First-principles data

Task: estimate the r2SCAN+rVV10 result for TaNb2Se6H3 (Cc, No. 9) (remark: doubtful: it includes the strain energy of another functional's geometry).
Answer: E_rel (reference: Cm ordering, 67% unlike pairs) -0.057 meV per atom

Task: estimate the vdW-DF3-opt1 result for Cs3PSeS2 (Cm, No. 8) (ordered Cm structure with 33% unlike-atom pairs) (remark: doubtful: it includes the strain energy of another functional's geometry).
Answer: E_rel (reference: Cm ordering, 67% unlike pairs) -0.099 meV per atom

Q: What does PBE0 give for Li2HgSiSSe3 (P1, No. 1) (ordered P1 structure with 67% unlike-atom pairs) (remark: doubtful: it includes the strain energy of another functional's geometry)?
A: The E_rel (reference: Cm ordering, 67% unlike pairs) is -5.633 meV per atom.